MnLiF4 (I4_1md, #109) by r2SCAN+U → bulk modulus 58 GPa
CaBe4CN2 (P-3m1) by r²SCAN → bulk modulus 169 GPa
Cu3Fe2O6 (Im-3m) by r2SCAN+U → bulk modulus 120 GPa
BiIn2BaSb (P2/m, #10) by r2SCAN+rVV10 → bulk modulus 35 GPa
Be4SiC3 (R-3m, #166) by r²SCAN → bulk modulus 226 GPa
Pd3NiSr2 (R-3m, #166) by r²SCAN → bulk modulus 89 GPa
Sn2Mn3Li4O9 (P6_3cm, #185) by r2SCAN+U → bulk modulus 95 GPa
BiRu2O6 (P-31m) by r²SCAN → bulk modulus 145 GPa
SnHgTl2Te4 (I-42m, #121) by r2SCAN+rVV10 → bulk modulus 27 GPa
BaTh2P2Se2 (I-4) by r2SCAN+rVV10 → bulk modulus 74 GPa
cubic BiBa2SbO6 by r²SCAN → bulk modulus 134 GPa
Mn2Ba3As2Te2 (I4/mmm, #139) by r2SCAN+rVV10 → bulk modulus 43 GPa